DFT results

GAM predicts that Mg2Sc6N [#225] has a computed band gap of 0.00 eV.